We ran GW (G₀W₀@r²SCAN) on cubic Ba2FeRuO6 [Fm-3m, cubic] and found that its calculated band gap is 1.63 eV.

We ran HSE06 on PuICl6 [C2/m] and found that its calculated band gap is 0.79 eV.

We ran HSE06 on trigonal MgZrTeO6 [P-31c, trigonal] and found that its calculated band gap is 4.75 eV.

We ran HSE06 on orthorhombic AuIn [Cmcm, orthorhombic] and found that its calculated band gap is 0.00 eV. In the lab, AuIn (phase not stated) shows a band gap of 0 eV (a metal, no gap).

When monoclinic Ba4Au2O [P21/m, monoclinic] is calculated with r²SCAN, the calculated band gap is 0.00 eV.

We ran r²SCAN on Zr2Zn2Al [P4/mbm] and found that its calculated band gap is 0.00 eV.

We ran HSE06 on ZnIBr [Ima2] and found that its calculated band gap is 4.52 eV.

When CuCr5Se8 [F-43m] is calculated with HSE06, the calculated band gap is 0.00 eV.

When C12H12BIN8Pb [P-1] is calculated with r²SCAN+rVV10, the calculated band gap is 3.86 eV.

We ran HSE06 on monoclinic Sr2BiPtO6 [C2/m, monoclinic] and found that its calculated band gap is 1.72 eV.

When triclinic AgH2Cl4 [P-1, triclinic] is calculated with HSE06, the calculated band gap is 1.63 eV.

We ran HSE06 on rhombohedral ordered Ba0.8Sr0.2H2 [R-3m, rhombohedral] and found that its calculated band gap is 2.06 eV.

When c-Na3SbS4 is calculated with HSE06, the calculated band gap is 3.11 eV.

When tetragonal LiMg2MnO4 [I-4m2, tetragonal] is calculated with HSE06, the calculated band gap is 0.00 eV.

We ran r²SCAN on monoclinic La2Co2Ge2C [C2/m, monoclinic] and found that its calculated band gap is 0.00 eV.

We ran HSE06 on triclinic Ti4O7 [P1, triclinic] and found that its calculated band gap is 1.21 eV. When Ti4O7 (phase not stated) is measured, the optical gap is 0.25 eV (low-temperature phase, approximate, optical absorption onset).

We ran HSE06 on RbBaNbSe4 [P21/m] and found that its calculated band gap is 2.52 eV.

When CrPaRuO6 [P-31c] is calculated with r²SCAN+U, the calculated band gap is 0.22 eV.

We ran r²SCAN on rhombohedral Ru3Sn2S2 [R-3m, rhombohedral] and found that its calculated band gap is 0.00 eV.

We ran GW (G₀W₀@r²SCAN) on tetragonal ordered Sr0.5Ca0.5O [I41/amd, tetragonal] and found that its calculated band gap is 6.01 eV.

We ran HSE06 on orthorhombic GaSbS3 [Pnma, orthorhombic] and found that its calculated band gap is 2.16 eV.

When Ni14PtAl [Amm2] is calculated with r²SCAN, the calculated band gap is 0.00 eV.

We ran HSE06 on rhombohedral Sc3CrO6 [R-3, rhombohedral] and found that its calculated band gap is 4.79 eV.

We ran r²SCAN on orthorhombic La3Ga5 [Cmcm, orthorhombic] and found that its calculated band gap is 0.00 eV.